First-principles data

Compound & System & Method & Remark & Peak absorption cross section at the oxygen K edge (1st peak out of 4) [Mb] & O K-edge XAS peak cross-section (peak 2 of 4) [Mb] & O K-edge NEXAFS cross section at the 3rd of 4 maxima [Mb] & O K-edge XAS intensity at the top of peak 4 of 4 (as a cross section) [Mb] \\
\hline
glassy InGaZnO$_{4}$ & O atom (neighbours Ga at 1.98 Å (which has 4 O), In at 2.13 Å (5 O), Zn at 2.16 Å (5 O), In at 2.20 Å (5 O); 2.27 Å from the defect) at an O vacancy (charge +2; the missing O was bonded to 1 In, 2 Ga and 1 Zn; nearest metals Ga at 2.3 Å, In at 2.4 Å, Ga at 2.5 Å, Ga at 2.8 Å and Zn at 2.9 Å), 1 eV broadening, energy scale calibrated to ZnO's measured peak & r2SCAN with half a core hole & not checked against measurements; a learned potential made the glass & 1.22 & 0.70 & 0.61 & 0.62 \\